Calculated properties

Compound & Case & Method & Remark & Insertion energy of the intact molecule from the gas phase to a site beside the bond in the empty glass [eV] \\
\hline
amorphous Na2Si2O5 & reaction Na-O + H2 → Na-H + H-O of one molecule with one Na-O bond, at one 2.41 Å bond picked for a low transition state, with the attacked Na bonded to 4 O, and the leaving O to 1 Si and 4 Na at angles of 76°, 89°, 112° and 137° to the bond & r2SCAN on r2SCAN+rVV10 geometries & not checked against measurements; a learned potential made the glass; the search is unsure in glasses with a metal & 0.21 \\
normal-density amorphous SiO2 generated by bond switching & reaction Si-O + H2 → Si-H + H-O of one molecule with one Si-O bond, at one 1.61 Å bond picked as typical, with the attacked Si bonded to 4 O, and the leaving O to 2 Si at an angle of 146° to the bond & PBE0-D3(BJ) on r2SCAN+rVV10 geometries & not checked against measurements; the glass is a bond-switching model & 0.06 \\